Computed values

Q: What does DFT-LDA give for CuO (P42/mmc) (+2.4% uniaxial strain along [001], other dimensions held)?
A: The DOS within ~0.2 eV of EF is 0.559 states/eV per atom, the mean Fermi speed is 3.002 10⁵ m/s, the elastic strain energy is 7.007 meV/atom and the uniaxial normal stress (compression negative) is 9.291 GPa.